First-principles data

gas-phase reaction HfH3 → HfH2 + H / PBE0-D3(BJ) / Hf-H distance to the leaving ligand in the reactant: 1.845 Å / total Wiberg-Mayer bond order to the leaving ligand: 0.86 / relaxed force constant of the bond that breaks: 165 N/m / Bader charge on the leaving ligand in the reactant: -0.58 e / electronic dissociation energy to unrelaxed fragments: 325 kJ/mol
Σ7 (21-30) twin boundary in WC-type MoP / r2SCAN (remark: not checked against measurements) / work of separation to the crystal's plain, relaxed faces: 3.85 J/m² / work of cleaving the perfect crystal on the boundary's planes: 5.02 J/m²
Cl-doped Σ11 (332)[1-10] symmetric tilt grain boundary in bcc Mo, replacing molybdenum 1.8 Å from the grain-boundary plane, one solute atom for every 0.93 nm² / r2SCAN (remark: this method missed its lab check) / segregation energy from a substitutional site in bulk Mo (negative if bound): -1.46 eV
aqueous cleavage of the Si-Si bond of Si(AsH2)(SiH3)(OH)-SiH3 (a cluster model of silicon with arsenic) by OH⁻, associative pathway, 3 additional explicit waters, etchant concentration 1 mol/L / ωB97M-V/SMD//B3LYP-D4 (remark: this method missed its lab check) / Gibbs energy of the product complex relative to the separated reactants (25 °C): -102.9 kJ/mol
TiNiSi-type LaPtSn in Pnma, orthorhombic, crystal structure from r2SCAN, cell edges b, a, c in order of increasing length / LAK + Boltzmann transport with a constant mean free path (remark: not checked against measurements) / transverse orbital magnetoresistance Δρ/ρ (averaged over three axes, with field times mean free path at 100 T nm): 2.5 % / transverse orbital magnetoresistance Δρ/ρ (averaged over three axes, with field times mean free path at 1000 T nm): 50 % / longitudinal orbital magnetoresistance Δρ/ρ (averaged over three axes, with field times mean free path at 100 T nm): 1.2 % / longitudinal orbital magnetoresistance Δρ/ρ (averaged over three axes, with field times mean free path at 1000 T nm): 22 %
polar Pca2₁ phase of ZrO<sub>2</sub> with 6.25 cat.% Sc and compensating vacancies on 1.56% of O sites, (001) thin film, in-plane biaxial strain -2%, one Zr<sub>30</sub>Sc<sub>2</sub>O<sub>63</sub> quasirandom supercell, homogeneous ferroelectric switching along the polar/spacer layer-exchange path / PBEsol (remark: not checked against measurements) / switching barrier: 36.9 meV per formula unit / energy of the reversed state relative to the start, with the dopants left in place: 17.8 meV per formula unit / spontaneous polarization (half the charge switched along c): 55.4 μC/cm²
clean (110) surface of InP, C atom (bonded to 2 O and C) of intact adsorbed acetic acid, adsorbate coverage of 0.68 per nm² / r2SCAN on r2SCAN+rVV10 geometries (remark: less sure, as electrons probably drifted into a level that the hole pulls down) / Bader charge of C (with the core hole, counting its charge): 0.41 e / adsorbate's gain of Bader electrons with the core hole (which overstates the charge transfer): 0.60
Cu–Rh pair (neutral atoms, isolated), lowest-lying state found, central collision (b = 0), energy in the centre-of-mass frame / scalar-relativistic ωB97M-V (remark: not checked against measurements) / distance of closest approach (at 1 eV): 1.805 Å / distance of closest approach (at 3 eV): 1.702 Å / distance of closest approach (at 10 eV): 1.512 Å / distance of closest approach (at 30 eV): 1.297 Å / distance of closest approach (at 100 eV): 1.049 Å / distance of closest approach (at 300 eV): 0.822 Å